Computed values

Zr₅PtFe₄ (#123) (spin-restricted) was studied in rMS-RPBEl, where its density of states within about 0.4 eV of the Fermi energy equals 0.635 states/eV per atom and its ΔE relative to the FM-initialized calculation equals 68.81 meV per Fe atom.